Calculated properties

We ran HSE06-D3(BJ)//r2SCAN+rVV10 with a ωB97M-V cluster correction on the etch step (*O)2Si(OH)2 + H2O(g) + H2O(g) → (*O)Si(OH)3 + *OH + H2O(g) (H2O breaking the Si-O back bond, with a second H2O as the proton's relay; once the site has reacted with 1 H2O) on a-SiO2 slab carrying 1.4 free OH per nm² of surface (Si center with Si-O distances of 1.61, 1.62, 1.63 and 1.63 Å before reaction, 1.63 Å bond cleaved, 1.45 nm² simulation cell) (remark: not checked against measurements; a better way to the gas may need less; one patch of a glass that a learned potential made; one site of one small amorphous model; the surface is metastable, as it has a lower form) and found that its desorption energy of the gaseous product is 0.44 eV.